When the Hf–Hf complex (Hf_Al–Hf_Al) in sapphire (Al2O3) (charge -1, spin 1/2, about Ci symmetry, nucleus: Al with 6 O at 1.74 to 2.05 Å, 3.34 Å from the atom with the most spin, mean of 2 alike) is calculated with r²SCAN on HSE06 geometries, the e²qQ/h of ²⁷Al is -9.78 MHz and the Voronoi spin population of the atom is 0.004 electrons.
We ran PBEsol on HSE06 geometries on a Ti dopant on an Al site in wurtzite AlN (charge -1, spin 1, about C3v symmetry, nucleus: Al with 4 N at 1.84 to 1.92 Å, 3.22 Å from the atom with the most spin, mean of 3 alike) and found that its e²qQ/h of ²⁷Al is -5.01 MHz and its Voronoi spin population of the atom is 0.018 electrons.
We ran HSE06 on the Al–Al complex (Al_Ge–Al_Ge) in rutile GeO2 (P42/mnm, tetragonal) (charge 0, spin 1, about Cs symmetry, nucleus: Al with 6 O at 1.85 to 2.02 Å, part of the defect, 2.02 Å from the atom with the most spin) and found that its e²qQ/h of ²⁷Al is -5.06 MHz, its electric field gradient asymmetry parameter is 0.86, its Voronoi spin population of the atom is -0.007 electrons, its s-orbital spin population in the atom's PAW sphere is -0.002 electrons, its atomic p spin population ρp (PAW sphere) is -0.003 electrons and its atomic d spin population ρd (PAW sphere) is -0.002 electrons.
When the Hf–Al complex (Hf_Si–Al_Si) in beta-Si3N4 (charge 0, spin 1/2, about Cs symmetry, nucleus: Al with 4 N at 1.79 to 1.86 Å, part of the defect, 1.86 Å from the atom with the most spin) is calculated with DD-PBE0 on HSE06 geometries, the e²qQ/h of ²⁷Al is -9.11 MHz and the Voronoi spin population of the atom is -0.002 electrons.
When Al on C's site next to N on C's site in C (Fd-3m) (charge +1, spin 1/2, about Cs symmetry, nucleus: Al with 1 N at 1.76 Å and 3 C at 1.76 to 1.80 Å, part of the defect, 1.79 Å from the atom with the most spin) is calculated with HSE06 (remark: probably depends on the cell's size), the e²qQ/h of ²⁷Al is -17.2 MHz, the electric field gradient asymmetry parameter is 0.18, the Voronoi spin population of the atom is 0.051 electrons, the s-orbital spin population in the atom's PAW sphere is -0.004 electrons, the atomic p spin population ρp (PAW sphere) is 0.051 electrons and the atomic d spin population ρd (PAW sphere) is 0.022 electrons.
When the H–Al complex (H_i–Al_Ti) in rutile (TiO2) (charge +1, spin 1/2, about C1 symmetry, nucleus: Al with 6 O at 1.87 to 1.96 Å, part of the defect, 1.94 Å from the atom with the most spin) is calculated with r²SCAN on HSE06 geometries, the e²qQ/h of ²⁷Al is -2.00 MHz and the Voronoi spin population of the atom is -0.007 electrons.
When the C–Al complex (C_O–Al_Hf) in ordered Hf0.5Zr0.5O2 (Pc, monoclinic) (polar orthorhombic phase, Hf and Zr in alternate (001) planes, charge 0, spin 1/2, on the O site with 2 Hf and 1 Zr at a mean 2.11 Å, about C1 symmetry, nucleus: Al with 3 O at 1.77 to 1.85 Å and 1 C at 1.93 Å, part of the defect, 1.93 Å from the atom with the most spin) is calculated with r²SCAN on HSE06 geometries, the e²qQ/h of ²⁷Al is -18.6 MHz and the Voronoi spin population of the atom is 0.009 electrons.
We ran DD-PBE0 on HSE06 geometries on Al on B's site next to Si on B's site in h-BN (P63/mmc) (at the measured lattice, charge 0, spin 1/2, about C1 symmetry, nucleus: Al with 4 N at 1.75 to 2.07 Å, part of the defect, 2.78 Å from the atom with the most spin) and found that its e²qQ/h of ²⁷Al is 18.2 MHz and its Voronoi spin population of the atom is 0.002 electrons.
We ran PBEsol on HSE06 geometries on the Mg–Al complex (Mg_Si–Al_Si) in 4H-SiC (4H polytype, charge -1, spin 1, on the hexagonal site of Si and the quasi-cubic site of Si, about Cs symmetry, nucleus: Al with 4 C at 1.96 to 1.99 Å, part of the defect, 1.96 Å from the atom with the most spin) and found that its e²qQ/h of ²⁷Al is 4.73 MHz and its Voronoi spin population of the atom is 0.015 electrons.
We ran r²SCAN on HSE06 geometries on Al on Zr's site next to Cl on O's site in monoclinic ZrO2 (P21/c) (charge -1, spin 1/2, on the O site with 3 Zr at a mean 2.09 Å, about C1 symmetry, nucleus: Al with 5 O at 1.82 to 2.03 Å and 1 Cl at 2.33 Å, part of the defect, 4.64 Å from the atom with the most spin) (remark: the sign means little, as η is near 1) and found that its e²qQ/h of ²⁷Al is -3.93 MHz.
When Al on Mg's site next to Ti on Mg's site in MgO (Fm-3m) (charge +1, spin 1, about C2v symmetry, nucleus: Al with 6 O at 1.95 to 1.97 Å, part of the defect, 3.0 Å from the atom with the most spin) is calculated with HSE06, the e²qQ/h of ²⁷Al is 0.90 MHz, the electric field gradient asymmetry parameter is 0.53, the Voronoi spin population of the atom is 0.004 electrons, the s-orbital spin population in the atom's PAW sphere is 0.002 electrons and the atomic d spin population ρd (PAW sphere) is 0.001 electrons.
When Al on Hf's site next to Ta on Hf's site in monoclinic HfO2 (P21/c) (charge +1, spin 1/2, about C1 symmetry, nucleus: Al with 6 O at 1.84 to 2.10 Å, part of the defect, 2.08 Å from the atom with the most spin) is calculated with PBEsol on HSE06 geometries (remark: a lower, rearranged state exists; the sign means little, as η is near 1), the e²qQ/h of ²⁷Al is -5.31 MHz.
We ran PBEsol on HSE06 geometries on Al on Si's site next to Al on Si's site in Si2N2O (Cmc21) (charge -1, spin 1/2, about C1 symmetry, nucleus: Al with 1 O at 1.70 Å and 3 N at 1.81 to 1.88 Å, part of the defect, 1.88 Å from the atom with the most spin) and found that its e²qQ/h of ²⁷Al is 7.82 MHz and its Voronoi spin population of the atom is 0.000 electrons.
We ran r²SCAN on HSE06 geometries on the N–Al complex (N_O–Al_Si) in hafnon (HfSiO4) (charge +3, spin 1/2, about C1 symmetry, nucleus: Al with 4 O at 1.70 to 1.81 Å, part of the defect, 2.91 Å from the atom with the most spin) and found that its e²qQ/h of ²⁷Al is -13.3 MHz and its Voronoi spin population of the atom is 0.000 electrons.